DFT results

Lead incorporated on the aluminum sublattice in ordered In0.125Al0.875N [No. 8] (alloy with ordered site occupancy, 2a crystallographic site with 4 adjacent nitrogen atoms, 1.91 Å away on average) was studied in r2SCAN meta-GGA, where its distance from the Pb atom to its nearest neighbour, N (charge +1) equals 2.11 Å, its displacement of the Pb atom from the lattice site (charge +1) equals 0.01 Å, its distance from the Pb atom to its nearest neighbour, N (charge -1) equals 2.27 Å and its displacement of the Pb atom from the lattice site (charge -1) equals 0.13 Å.